Crystal  System  Method  Remark  A<sub>iso</sub>(¹³C) [MHz]  Axial component b of the carbon-13 hyperfine tensor (A∥ = a + 2b) [MHz]
4H-SiC  carbon–aluminum complex (C<sub>i</sub>–Al<sub>Si</sub>), 4H polytype, charge 0, spin 1/2, on the quasi-cubic site of Si, about Cs symmetry, nucleus: C with 3 Si at 1.85 to 1.86 Å and 1 Al at 1.94 Å, 2.84 Å from the atom with the most spin, mean of 2 alike  r²SCAN on HSE06 geometries  in a test radical the isotropic part was over 25% off the all-electron value  13.1  1.40